First-principles data

[harmonic transition-state theory on optB88-vdW//rev-vdW-DF2] reaction Mo(PhEt)2* → Mo(PhEt)* + PhEt* on Mo(321) precovered with 0.6 PhEt per nm², 1.67 nm² cell, PhEt: ethylbenzene (remark: the same calculation in rev-vdW-DF2 missed its lab check on clean surfaces' barriers; any barrier to entering the layer is left out; may be too fast, as any rise to the separated fragments isn't counted): log10 of the reaction probability per collision from the gas (300 °C, if the layer doesn't block it) = 0.0
[harmonic transition-state theory on RPBE//rev-vdW-DF2] reaction Ru(EtCp)(dmpd)* → Ru(EtCp)* + dmpd* on Ru(10-15) precovered with 5.9 NH per nm², 1.69 nm² cell, dmpd: 2,4-dimethylpentadienyl (remark: the layer rearranges into a higher form than its reference, and a lower one may exist; the search may have missed a lower arrangement of the layer; may be too fast, as any rise to the separated fragments isn't counted): log10 of the reaction probability per collision from the gas (300 °C, if the layer doesn't block it) = -17.1
[harmonic transition-state theory on RPBE//rev-vdW-DF2] reaction Rh(acac)(cod)* → Rh(cyclo[CCH2CH2CHCHCH2CH2CH])(acac)* + H* on Rh(211) precovered with 11.2 H per nm², 1.78 nm² cell, acac: acetylacetonate, cod: 1,5-cyclooctadiene (remark: may be too fast, as any rise to the separated fragments isn't counted): log10 of the reaction probability per collision from the gas (300 °C, if the layer doesn't block it) = -18.5
[harmonic transition-state theory on rev-vdW-DF2] the reaction Ir(EtCp)(CO)2* → Ir(CO)2* + (EtCp)* on Ir(111) precovered with 5.6 CO per nm², 1.61 nm² cell (remark: this method missed its lab check on clean surfaces' barriers; any barrier to entering the layer is left out; may be too fast, as any rise to the separated fragments isn't counted): log10 of the reaction probability per collision from the gas (300 °C, if the layer doesn't block it) = 0.0